PET-OMAD-S (machine-learned potential) run on cubic SrHfO3 [Pm-3m, no. 221] finished: longitudinal wave velocity of the polycrystalline aggregate = 6.295 km/s, shear sound speed (polycrystalline) = 3.616 km/s, θD from elastic constants = 499.1 K; vs lab value: SrHfO3 (orthorhombic perovskite, Pnma): longitudinal speed of sound = 6118 m/s, or 6.118 km/s (ceramic, 298 K, 91% dense, ultrasonic pulse-echo), transverse speed of sound = 3531 m/s (ceramic, 298 K, 91% dense, ultrasonic pulse-echo), Debye temperature = 490 K (ceramic, from elastic constants, 91% dense, ultrasonic pulse-echo)
PET-OMat-S (machine-learned potential) run on B2 ScRu finished: longitudinal wave velocity of the polycrystalline aggregate = 5.175 km/s, shear sound speed (polycrystalline) = 2.463 km/s, θD from elastic constants = 323.6 K